Task: estimate the r²SCAN result for InAlSe2 in C2/c.
Answer: polycrystalline transverse sound velocity 1.582 km s⁻¹ and Debye temperature derived from elastic moduli 173.8 K

Q: What does PBEsol give for monoclinic CsKCdO₂ in C2/m?
A: The polycrystalline transverse sound velocity is 1.520 km s⁻¹ and the Debye temperature derived from elastic moduli is 180.2 K.

Task: estimate the PBEsol result for orthorhombic Mg₂CdZnTe₄ in Pmm2.
Answer: polycrystalline transverse sound velocity 1.732 km s⁻¹ and Debye temperature derived from elastic moduli 182.2 K

Task: estimate the PBEsol result for monoclinic Sn₆S₃Te₂Se in Cm.
Answer: polycrystalline transverse sound velocity 2.107 km s⁻¹ and Debye temperature derived from elastic moduli 234.1 K